Crystal; Space group; Case; Theory; Remark; Result
Sr4MgIn3; R-3m; -; HSE06; -; calculated E_gap 0.00 eV
Sc3In2Al; P4/mmm; -; TM; -; mean density of states in a window of roughly ±0.4 eV centred on EF 0.816 states/eV per atom
TiIrAl3; Pm-3m; neutral Ir vacancy, 30-atom cell; PBEsol; -; "mean density of states in a window of roughly ±0.4 eV centred on EF 0.833 states/eV per atom; spin polarisation near the Fermi level 0.96 %; total spin moment ms of the cell 0.146 Bohr magnetons; maximum site-projected spin moment 0.037 Bohr magnetons"
In2Ga3P4As; Cm; -; HSE06; -; calculated E_gap 1.60 eV
(001) Pt5Pd4 surface; Immm; slab thickness = 17.5 Å; MS-PBEl; -; work function 5.36 eV
ordered Sr0.5Ca0.5ZrO3; Pmn21; -; PBEsol; -; "strong optical absorption onset E_onset at 10 μm⁻¹ 4.310 eV; reflectivity R(λ = 589 nm) 15.04 %; real refractive index (589 nm) 2.267; extinction coefficient at 589 nm 0.000; real refractive index (193 nm) 2.177; extinction coefficient at 193 nm 1.542"
Ga6As4PSb; P1; -; r²SCAN; -; ΔHf -0.26 eV atom⁻¹
In15FeP16; I-43m; -; HSE12; -; "calculated max. energy gap near EF 1.591 eV; calculated gap between the highest occupied and lowest unoccupied levels 1.591 eV; maximum site-projected spin moment 3.924 Bohr magnetons"
(110) BaIr8P4 surface; I4/m; slab thickness = 14.6 Å; HSE06; -; mean density of states in a window of roughly ±0.2 eV centred on EF 0.323 states/eV per atom
kesterite-type copper zinc tin selenide; -; -; GAM; doubtful: the k-points may have missed a band edge, or a crossing of bands; calculated gap between the highest occupied and lowest unoccupied levels 0.063 eV
(010) Hf2WTiO8 surface; Immm; slab thickness = 10.0 Å; r²SCAN; doubtful; "spin polarisation near the Fermi level 96.44 %; maximum site-projected spin moment 1.105 Bohr magnetons"
Hf3PtS4Te4; P2/m; sheet, 1 layer; LDA; -; mean density of states in a window of roughly ±0.2 eV centred on EF 0.282 states/eV per atom
CrPdAgAu; Pmmm; -; PBEsol; -; cell volume per atom 15.6 Å3/atom
LaCoGe; P4/nmm; -; PBEsol+DMFT; -; "maximum long-time d-shell magnetic moment in the paramagnetic phase 0.417 Bohr magnetons; largest instantaneous d-electron local moment 1.466 Bohr magnetons"
Sc3GeTe2; C2/c; -; r²SCAN; -; "lattice parameter along the a axis 7.142 Å; cell parameter along the b axis 12.19 Å; c lattice constant 7.039 Å; density 5.328 g cm⁻³; mean nearest-neighbour distance 2.797 Å; angle β between the conventional lattice vectors a and c 109.8 degrees"
WRu5Si4; P4/mmm; -; PBEsol; -; bulk elastic modulus 290 GPa